Computed values

Within r²SCAN, YFe (R3̄m) is found to have a magnetization M of 0.8 μB per atom. Within HSE06, (NH4)2S5 (P21/c) is found to have a theoretical bandgap of 3.2 eV. Within r²SCAN, alpha-Pt₁₂Si₅ is found to have a magnetization M of 0.0 μB per atom. Na₁₀O₃Cl₄ (I4/mmm) was studied in HSE06, where its theoretical bandgap equals 3.6 eV. Within r2SCAN+rVV10, BiSb3S6 (P21/m) is found to have a crystal density of 5.10 g/cc, an energy above the convex hull of competing phases of 22 meV atom⁻¹ and a cohesive energy of the solid of 3.27 eV per atom. YBi(BO₃)₂ (R3̄) was studied in HSE06, where its theoretical smallest valence-to-conduction band separation at the same k-point equals 5.27 eV. Within r2SCAN+rVV10, the (310) surface of Mg3SbN (Pm-3m) is found to have a surface energy γ of 1.2 J/m2. The (116) surface of NbRh4In3 (I4/mmm) was studied in r²SCAN, where its work function φ equals 4.2 eV.